[r²SCAN] Ba2WO2N2 (P21/c): shear modulus = 30 GPa, Young's modulus = 79 GPa
[r²SCAN+rVV10] orthorhombic Al₄MgAs₄Te (Cmc2₁), (110) facet: E_surf = 0.74 J/m²
[r²SCAN+rVV10] W3Te4 (R-3), (01-12) surface: work function φ = 5.13 eV
[an independent-particle absorption spectrum (r²SCAN, shifted to HSE06's gap)] hexagonal Ag₃NaGe₂O₆ (P6₃22), gap: HSE06, wavelength: 589, thickness: 500: calculated absorption onset relative to the band gap = 1.58 eV, refractive index at 589 nm = 2.32, refractive-index anisotropy at 589 nm = 0.056
[r²SCAN] rhombohedral intermetallic La₂Ru₃Os (R3̄m): K0 = 159 GPa
[r²SCAN] cubic manganese nickel germanide Mn₄Ni₇Ge₆ (Im3̄m): K0 = 138 GPa
[r²SCAN] tetragonal intermetallic Pt₂PdSn (P4/mmm): total magnetic moment per atom = 0.00 μB per atom
[r²SCAN] SrLaAlTiO6 (P4bm), (100) surface: valence band maximum below the vacuum level = 6.30 eV